PbSiGe2 (P3m1); PET-MAD-S 1.6 (machine-learned potential); minimum optical phonon frequency ω_min at the Γ point (imaginary modes negative): 23.37 cm-1
ordered LiTa0.5Nb0.5O3 (R3), -0.75% biaxial strain in the (11-20) plane; PBEsol; strain along the (11-20) plane normal: 0.470 %
yttrium orthoniobate (P-4m2), at 12 GPa; LDA (remark: doubtful); hole effective mass mh* harmonically averaged over directions: 1.219 m₀
A-lanthanum sesquioxide, +1% uniaxial strain along [1-100]; PBE; E(ε) − E(0): 0.346 meV per atom; uniaxial stress (tension positive): 0.674 GPa
Ir3Ge7-type trimolybdenum heptaantimonide, at 2 GPa; PW91 (remark: doubtful); density of states within about 0.4 eV of the Fermi energy: 0.721 states/eV per atom
zinc hexafluorostannate (Pm), -1.5% biaxial strain in the (100) plane; PBE; theoretical electronic band gap: 1.81 eV
NbMo (Cmmm), at 8 GPa; PBEsol; density of states within about 0.2 eV of the Fermi energy: 0.600 states/eV per atom; average vF: 7.969 10⁵ m/s
KNbCl6 (F-43m), +1.6% biaxial strain in the (001) plane; PBE+D3(BJ); volume per atom: 29.8 Å³ per atom